Calculated properties

vacuum-separated Hf0.5Zr0.5O2 (001) slab containing 6 cation planes and constructed from the antipolar orthorhombic structure (space group Pbca), 2 HF adsorbed on each side of the slab per 53 Å² cell, Hf and Zr on alternating planes, indexed to a 10.0 × 5.2 × 5.1 Å bulk cell | r²SCAN+rVV10 (remark: not checked against measurements) | average net cation charge from Bader analysis in cation layer 1 from the surface, mean of both surfaces 2.67 e | average net cation charge from Bader analysis in cation layer 2 from the surface, mean of both surfaces 2.67 e | average net cation charge from Bader analysis in cation layer 3 from the surface, mean of both surfaces 2.67 e